Calculated properties

compound & space group & system & experimental value & method & threshold energy for strong absorption (10 per micrometer) [eV] & reflectance at 589 nm [%] & refractive index n (λ = 589 nm) & absorption index k at 589 nm & refractive index n (λ = 193 nm) & absorption index k at 193 nm \\
\hline
AlKO4Si & I-4, #82 & ε_biax = -1% in the (001) plane & unstrained AlKO4Si (kaliophilite): refractive index = 1.532 (at 589 nm) & hybrid DFT (HSE06) & 8.473 & 3.684 & 1.475 & 0.000 & 1.582 & 0.000 \\